Calculated properties

Task: estimate the transition-state theory on optB88-vdW//r2SCAN+rVV10 result for MoO2Cl2 adsorbed on a full inhibitor layer of hexamethyldisilazane (bound by SiMe3(NHSiMe3) → Si2C6H18N* + ½ H2; 1.7 per nm²), less one molecule per cell, on pristine TiN(100) (1.78 nm² cell, gas at 10 Pa) (remark: not checked against measurements; its electronic state is in doubt; with estimated vibrations).
Answer: log10 of the equilibrium fractional coverage by the intact molecule, ignoring reactions (400 °C) 0.0